Within RPBE//rev-vdW-DF2, NH2NH adsorbed on Mo(110) precovered with 1.1 PhMe per nm² (1.75 nm² surface supercell) (remark: the same calculation in rev-vdW-DF2 missed its lab check on clean surfaces; the clean surface's cell may differ in width) is found to have a change in adsorption energy relative to the clean surface (positive = weaker binding) of 0.10 eV.